Calculated properties

crystal  case  method  remark  total intrinsic atomic orbital charge on the outer waters [e]
[TaF₅(OH)]⁻(aq)  octahedral, S = 0  ωB97M-V/SMD//B3LYP-D4 with 12 explicit outer waters  -  -0.02
[Zr(C₄H₃O₆)(OH)(H₂O)₄] (solvent: water)  dodecahedral, singlet, ligand bound by 1 alcohol O and 2 carboxyl O, protonated at alcohol O; ligand, in any protonation state: L-tartrate  ωB97M-V/SMD//B3LYP-D4 with 12 explicit outer waters  -  0.07
HCl(aq)  singlet  ωB97M-V/SMD//B3LYP-D4 with 12 explicit outer waters  a species often fell apart among outer waters  0.17
[Cu(C₃H₂O₄)(OH)]²⁻ dianion in the aqueous phase  linear, singlet, ligand bound by 1 carboxyl O; ligand, in any protonation state: malonate  ωB97M-V/SMD//B3LYP-D4 with 12 explicit outer waters  -  -0.67
[MoF₄(OH)(H₂O)]⁻(aq)  octahedrally coordinated, triplet spin state  ωB97M-V/SMD//B3LYP-D4 with 12 explicit outer waters  -  -0.08
[RuF₃(OH)₂(H₂O)]⁻(aq)  octahedrally coordinated, triplet spin state  ωB97M-V/SMD//B3LYP-D4 with 12 explicit outer waters  -  -0.15
aqueous [SiO(H2SiO4)(OH)2]²⁻  tetrahedral, singlet, ligand bound by 1 O, protonated at O ×2; ligand, in any protonation state: silicate  ωB97M-V/SMD//B3LYP-D4 with 12 explicit outer waters  -  -0.51
aqueous [Ru(C₆H₁₂NO₄)(H₂O)₂]²⁺ ion  octahedral, doublet, ligand bound by 2 alcohol OH, 1 amine N and 1 carboxyl O, protonated at coordinated alcohol O ×2; ligand, in any protonation state: bicinate  ωB97M-V/SMD//B3LYP-D4 with 12 explicit outer waters  -  0.50